Simulation summary

m-hafnium oxide, Hf interstitial, net spin moment: 1 μB for charge +3, 0 μB for charge +2; HISS (remark: the host also self-traps holes; such values missed their lab check); vertical emission energy if radiative (hole capture at charge +2): 3.77 eV; vertical photoionization energy (hole release from charge +3): 5.50 eV